Al2AsP (space group P4/mmm) by PBE → mixing energy relative to AlAs and AlP in the Fm-3m structure 20.81 meV per atom